Simulation summary

Compound	Symmetry	Functional	Remark	Result
Ba₃CaRhO₆	R3̄c	r2SCAN	may be too low, without LO-TO splitting	highest phonon frequency 558 cm-1
Al₂GeO₄(OH)₂	C2/c	r2SCAN	-	highest phonon frequency 3737 cm-1; highest longitudinal phonon frequency at gamma 3736 cm-1; mean phonon frequency 688 cm-1; Debye temperature of the mean phonon frequency 1319 K; widest phonon gap 2537 cm-1; zero point energy 127.9 meV/atom
Hf₃Pd₄Bi₂Sb₂	I4̄2m	r2SCAN	-	highest phonon frequency 199 cm-1; mean phonon frequency 129 cm-1; Debye temperature of the mean phonon frequency 248 K; widest phonon gap 8 cm-1; zero point energy 24.1 meV/atom; isochoric specific heat at 298 K 0.163 J/(g K)
cubic sodium bismuthide	-	r²SCAN+rVV10	may be too low, without LO-TO splitting	highest phonon frequency 201 cm-1
SmEr₃S₆	P2₁/m	r2SCAN	-	highest phonon frequency 358 cm-1; highest longitudinal phonon frequency at gamma 358 cm-1; mean phonon frequency 186 cm-1; Debye temperature of the mean phonon frequency 357 K; widest phonon gap 11 cm-1; zero point energy 34.6 meV/atom
Na2TeO4	Pbcn	r2SCAN	-	highest phonon frequency 792 cm-1; highest longitudinal phonon frequency at gamma 792 cm-1; mean phonon frequency 348 cm-1; Debye temperature of the mean phonon frequency 668 K; widest phonon gap 80 cm-1; zero point energy 64.8 meV/atom
RbLaSeS	R3m	r²SCAN+rVV10	-	highest phonon frequency 254 cm-1; highest longitudinal phonon frequency at gamma 254 cm-1; mean phonon frequency 126 cm-1; Debye temperature of the mean phonon frequency 241 K; widest phonon gap 0 cm-1; zero point energy 23.4 meV/atom
TlF (thallous fluoride)	Pbcm	r²SCAN+rVV10	-	highest phonon frequency 345 cm-1; highest longitudinal phonon frequency at gamma 344 cm-1; mean phonon frequency 120 cm-1; Debye temperature of the mean phonon frequency 231 K; widest phonon gap 0 cm-1; zero point energy 22.4 meV/atom
PbFCl-type barium hydride bromide	-	r²SCAN+rVV10	-	highest phonon frequency 970 cm-1; highest longitudinal phonon frequency at gamma 970 cm-1; mean phonon frequency 323 cm-1; Debye temperature of the mean phonon frequency 620 K; widest phonon gap 586 cm-1; zero point energy 60.1 meV/atom
Li₂CuW₂O₈	P1̄	r2SCAN	-	highest phonon frequency 945 cm-1; highest longitudinal phonon frequency at gamma 945 cm-1; mean phonon frequency 392 cm-1; Debye temperature of the mean phonon frequency 751 K; widest phonon gap 10 cm-1; zero point energy 72.8 meV/atom
PbC₄NH₅S₂	P1̄	r²SCAN+rVV10	-	highest phonon frequency 3477 cm-1; highest longitudinal phonon frequency at gamma 3477 cm-1; mean phonon frequency 998 cm-1; Debye temperature of the mean phonon frequency 1915 K; widest phonon gap 1371 cm-1; zero point energy 185.7 meV/atom
LaAuO2	P63/mmc	r2SCAN	-	highest phonon frequency 655 cm-1; mean phonon frequency 249 cm-1; Debye temperature of the mean phonon frequency 478 K; widest phonon gap 73 cm-1; zero point energy 46.4 meV/atom; isochoric specific heat at 298 K 0.231 J/(g K)
Ti₃NbC₄	Cmmm	r2SCAN	-	highest phonon frequency 759 cm-1; mean phonon frequency 430 cm-1; Debye temperature of the mean phonon frequency 825 K; widest phonon gap 69 cm-1; zero point energy 80.0 meV/atom; isochoric specific heat at 298 K 0.489 J/(g K)
MgPt₅P	P4/mmm	r2SCAN	-	highest phonon frequency 333 cm-1; mean phonon frequency 163 cm-1; Debye temperature of the mean phonon frequency 313 K; widest phonon gap 54 cm-1; zero point energy 30.3 meV/atom; isochoric specific heat at 298 K 0.159 J/(g K)
SrCaAuBi	F4̄3m	r²SCAN+rVV10	-	highest phonon frequency 189 cm-1; highest longitudinal phonon frequency at gamma 157 cm-1; mean phonon frequency 87 cm-1; Debye temperature of the mean phonon frequency 167 K; widest phonon gap 9 cm-1; zero point energy 16.2 meV/atom
PbZrS₃	Pnma	r2SCAN	-	highest phonon frequency 339 cm-1; highest longitudinal phonon frequency at gamma 339 cm-1; mean phonon frequency 180 cm-1; Debye temperature of the mean phonon frequency 345 K; widest phonon gap 0 cm-1; zero point energy 33.4 meV/atom
MgB12C2	C2/c	r2SCAN	-	highest phonon frequency 1113 cm-1; mean phonon frequency 714 cm-1; Debye temperature of the mean phonon frequency 1370 K; widest phonon gap 23 cm-1; zero point energy 132.8 meV/atom; isochoric specific heat at 298 K 0.904 J/(g K)
C6H12Li2O12S2	P-1	r²SCAN+rVV10	-	highest phonon frequency 3703 cm-1; highest longitudinal phonon frequency at gamma 3703 cm-1; mean phonon frequency 975 cm-1; Debye temperature of the mean phonon frequency 1870 K; widest phonon gap 1364 cm-1; zero point energy 181.3 meV/atom
EuGa₂Si₂O₈	P3̄	r2SCAN	may be too low, without LO-TO splitting	highest phonon frequency 1186 cm-1
Ba(O₂)₂ (barium superoxide)	P2₁/c	r2SCAN	may be too low, without LO-TO splitting	highest phonon frequency 1235 cm-1
KFe₂Se₃	Cmcm	r2SCAN	-	highest phonon frequency 317 cm-1; mean phonon frequency 146 cm-1; Debye temperature of the mean phonon frequency 281 K; widest phonon gap 0 cm-1; zero point energy 27.2 meV/atom; isochoric specific heat at 298 K 0.365 J/(g K)
Hf₂ZrC₂	R3̄m	r2SCAN	-	highest phonon frequency 636 cm-1; mean phonon frequency 319 cm-1; Debye temperature of the mean phonon frequency 612 K; widest phonon gap 183 cm-1; zero point energy 59.3 meV/atom; isochoric specific heat at 298 K 0.210 J/(g K)
NiSbAsO6	P-31c	r²SCAN+U	-	highest phonon frequency 734 cm-1; highest longitudinal phonon frequency at gamma 734 cm-1; mean phonon frequency 422 cm-1; Debye temperature of the mean phonon frequency 809 K; widest phonon gap 15 cm-1; zero point energy 78.4 meV/atom
InAl3As4	P-43m	r2SCAN	-	highest phonon frequency 382 cm-1; highest longitudinal phonon frequency at gamma 382 cm-1; mean phonon frequency 215 cm-1; Debye temperature of the mean phonon frequency 412 K; widest phonon gap 71 cm-1; zero point energy 39.9 meV/atom
Na₂NiF₅	C2/c	r²SCAN+U	-	highest phonon frequency 654 cm-1; highest longitudinal phonon frequency at gamma 654 cm-1; mean phonon frequency 278 cm-1; Debye temperature of the mean phonon frequency 534 K; widest phonon gap 96 cm-1; zero point energy 51.8 meV/atom
C₆H₆LiNO₄	P2₁/c	r²SCAN+rVV10	-	highest phonon frequency 3481 cm-1; highest longitudinal phonon frequency at gamma 3481 cm-1; mean phonon frequency 1024 cm-1; Debye temperature of the mean phonon frequency 1964 K; widest phonon gap 1424 cm-1; zero point energy 190.4 meV/atom
NaAu(SO₄)₂	P2₁/c	r2SCAN	-	highest phonon frequency 1364 cm-1; mean phonon frequency 478 cm-1; Debye temperature of the mean phonon frequency 917 K; widest phonon gap 168 cm-1; zero point energy 88.9 meV/atom; isochoric specific heat at 298 K 0.481 J/(g K)
Sm₂O₂Se	P3̄m1	r2SCAN	-	highest phonon frequency 545 cm-1; highest longitudinal phonon frequency at gamma 545 cm-1; mean phonon frequency 242 cm-1; Debye temperature of the mean phonon frequency 464 K; widest phonon gap 52 cm-1; zero point energy 45.0 meV/atom
NaSmSe₂	R3̄m	r²SCAN+rVV10	-	highest phonon frequency 219 cm-1; highest longitudinal phonon frequency at gamma 219 cm-1; mean phonon frequency 129 cm-1; Debye temperature of the mean phonon frequency 248 K; widest phonon gap 0 cm-1; zero point energy 24.0 meV/atom
YScO₃ (yttrium scandate)	Ibca	r2SCAN	-	highest phonon frequency 679 cm-1; highest longitudinal phonon frequency at gamma 679 cm-1; mean phonon frequency 344 cm-1; Debye temperature of the mean phonon frequency 660 K; widest phonon gap 0 cm-1; zero point energy 63.9 meV/atom
AgRu(SO4)2	C2/m	r2SCAN	-	highest phonon frequency 1280 cm-1; mean phonon frequency 477 cm-1; Debye temperature of the mean phonon frequency 915 K; widest phonon gap 122 cm-1; zero point energy 88.7 meV/atom; isochoric specific heat at 298 K 0.493 J/(g K)
Ba₂CaCu₂ZnO₆	P4/mmm	r2SCAN	-	highest phonon frequency 812 cm-1; highest longitudinal phonon frequency at gamma 809 cm-1; mean phonon frequency 265 cm-1; Debye temperature of the mean phonon frequency 509 K; widest phonon gap 88 cm-1; zero point energy 49.4 meV/atom